Computed values

With r2SCAN+SOC, we obtain for Ba5SnBi2 (Pnma) a spin splitting ΔEVB of 0.00 meV, a linear spin-splitting coefficient for holes of 0.00 eV Å, a conduction-band spin splitting Δc of 0.00 meV and a linear spin-splitting coefficient of the conduction band of 0.00 eV Å.